DFT results

With r2SCAN+U, we obtain for Mn2Na3O12Sb3 (space group No. 1) a heat of formation of -1.88 eV per atom.
Experimentally, Cu2ZnSnS4 (I-4) has a density of 4.49 g/cm³ (tetragonal, directly measured density). With r2SCAN meta-GGA, we obtain for Cu2ZnSnS4 (space group I-4) a density of 4.60 g cm⁻³, an energy relative to competing phases of 2 meV/atom and an E_coh of 3.62 eV per atom.
With r2SCAN+rVV10, we obtain for Br8N4P4 (space group No. 82) a static k value of 4.1.
Calculations on IrO6Sc2 (space group No. 136) with r2SCAN meta-GGA yield a density of 5.98 g cm⁻³ and an E_coh of 6.00 eV per atom.